DFT results

otherwise H-covered Si(110), band of the umbrella of GeH3 bonded to Si (one mode per cell) at the reacting site after the step GeH4(g) → GeH3* + H* (at two bonded surface atoms (bare Si and bare Si)), 1.3 nm² cell by r2SCAN+rVV10 (remark: the product may have lower forms) -> harmonic frequency ω 785 cm-1, harmonic frequency with H replaced by D 563 cm-1
gaseous PtI3⁻, singlet, anion of: platinum triiodide by ωB97X-D3(BJ) -> harm. freq. (mode 1/6, ascending) 46 cm-1, harm. freq. (mode 2/6, ascending) 64 cm-1, harm. freq. (mode 3/6, ascending) 65 cm-1, harm. freq. (mode 4/6, ascending) 169 cm-1, harm. freq. (mode 5/6, ascending) 220 cm-1, harm. freq. (mode 6/6, ascending) 234 cm-1
clean Ru(0001) surface, band of the C-H stretch of CH bonded to two C and Ru (the lower in wavenumber of 2 such; 2 modes per cell) at the reacting site after the step aniline → NHPh* + H* (aniline dissociates at a bond to H), lateral cell size 1.0 nm² by r2SCAN+rVV10 (remark: such values missed their lab check in r2SCAN+rVV10; the product may have lower forms) -> intensity-weighted average harmonic wavenumber 3065 cm-1, 0→1 transition wavenumber (Morse oscillator estimate) 2930 cm-1, harmonic frequency with H replaced by D 2260 cm-1
bare β-Si3N4(0001), band of the antisymmetric C-H stretch of CH3 bonded to C (6 modes per cell) at the reacting site after the step Hf(NEtMe)4 → Hf(NEtMe)3* + NEtMe*, 1.5 nm² cell by GGA-PBEsol (remark: such values missed their lab check in r2SCAN+rVV10; the product may have lower forms) -> intensity-weighted average harmonic wavenumber 3020 cm-1
(101) surface of α-cristobalite SiO<sub>2</sub> with 4.9 Q³ silanols/nm², band of the bend of OH bonded to Si (the lower in wavenumber of 2 such; one mode per cell) at the reacting site before the step O-H* + Hf(OMe)4 → O-Hf(OMe)3* + MeOH, lateral cell size 1.6 nm² by GGA-PBEsol (remark: such values missed their lab check in r2SCAN+rVV10) -> harmonic frequency ω 923 cm-1
α-Al<sub>2</sub>O<sub>3</sub> [R-3c], Ge<sub>Al</sub>–H<sub>i</sub>, charge -1, C3 symmetry, local vibrational mode: the 2nd highest of 2, a bend or wag of H across its bonds to Ge and Al, 2-fold degenerate by HSE06 at r2SCAN's lattice -> harmonic frequency ω 1177 cm-1
m-ZrO<sub>2</sub>, H<sub>i</sub>–O<sub>i</sub>, charge +1, at a 3-fold site of O, C1 symmetry, local vibrational mode: the 3rd highest of 3, a bend or wag of H across its bond to O by RPBE at r2SCAN's lattice -> harmonic frequency ω 857 cm-1
bare AlN(10-10), band of the rock of CH3 bonded to Al and Si (mixed with the rock of CH3 bonded to Si; skeletal bend at Al bonded to four N; one mode per cell) at the reacting site after the step SiMe3(NMe2) → SiMe3* + NMe2*, 0.9 nm² cell by r2SCAN+rVV10 (remark: the product may have lower forms) -> harmonic frequency ω 657 cm-1
gaseous NbO2Br, name: bromodioxoniobium by ωB97X-D3(BJ) -> harm. freq. (mode 1/6, ascending) 121 cm-1, harm. freq. (mode 2/6, ascending) 149 cm-1, harm. freq. (mode 3/6, ascending) 271 cm-1, harm. freq. (mode 4/6, ascending) 385 cm-1, harm. freq. (mode 5/6, ascending) 1010 cm-1, harm. freq. (mode 6/6, ascending) 1062 cm-1
hydroxylated m-HfO<sub>2</sub>(-111) surface (OH coverage: 2.3 nm⁻² terminal, 2.3 nm⁻² bridging), band of the skeletal bend at C bonded to two C and N (mixed with the skeletal bend at CH bonded to two C; the 2nd highest in wavenumber of 4 such; one mode per cell) at the reacting site after the step OH* + aniline → NHPh* + H2O, lateral cell size 1.3 nm² by r2SCAN+rVV10 (remark: such values missed their lab check in r2SCAN+rVV10; the product may have lower forms) -> harmonic frequency ω 558 cm-1
β-Ga2O3 [C2/m], C on O's site next to C on O's site, charge +2, at a 3-fold site of O, C1 symmetry, local vibrational mode: the only one, mainly a stretch of C-C by r²SCAN (remark: its lab check passed, but had no case like this) -> harmonic frequency ω 1921 cm-1, harmonic frequency with both ¹²C atoms of the defect replaced by ¹³C 1846 cm-1
gaseous TeOCl⁻, singlet, anion of: chlorooxotellurium by ωB97X-D3(BJ) (remark: a ground state's spin is unsure) -> harm. freq. (mode 1/3, ascending) 168 cm-1, harm. freq. (mode 2/3, ascending) 285 cm-1, harm. freq. (mode 3/3, ascending) 796 cm-1
clean GaN(10-10), band of the N-H stretch of NH bonded to three Ga (one mode per cell) at the reacting site after the step H2O(g) → OH* + H* (at two bonded surface atoms (bare Ga and bare N)), lateral cell size 1.3 nm² by r2SCAN+rVV10 (remark: the product may have lower forms) -> harmonic frequency ω 3418 cm-1, 0→1 transition wavenumber (Morse oscillator estimate) 3259 cm-1, harmonic frequency with H replaced by D 2497 cm-1
Ge(100)-(2×1), with one OH and one H on each dimer, and every OH on the same side of the row, band of the Ge-O stretch of O bonded to Ge and Hf (mixed with the Hf-O stretch of O bonded to Ge and Hf; the higher in wavenumber of 2 such; one mode per cell) at the reacting site after the step O-H* + Hf(NMe2)4 → O-Hf(NMe2)3* + HNMe2, 1.3 nm² cell by GGA-PBEsol (remark: the product may have lower forms) -> harmonic frequency ω 845 cm-1
HfZrO4 [Pc], Sr on Hf's site next to interstitial H, polar orthorhombic phase, Hf and Zr in alternate (001) planes, charge -1, C1 symmetry, local vibrational mode: the highest of 2, mainly a stretch of O-H by PBEsol at r2SCAN's lattice -> harmonic frequency ω 3399 cm-1
Si<sub>0.5</sub>Ge<sub>0.5</sub>(001) slab with 2×1 reconstruction and H passivation of the remaining surface sites, band of the rock of SiH3 bonded to Si (mixed with the motion of the slab's own bonds; 4 modes per cell) at the reacting site after the step Si2H6(g) → SiH3* + SiH3* (at the two atoms of one dimer (bare Si and bare Si)), lateral cell size 2.5 nm² by rev-vdW-DF2 (remark: the product may have lower forms) -> intensity-weighted average harmonic wavenumber 499 cm-1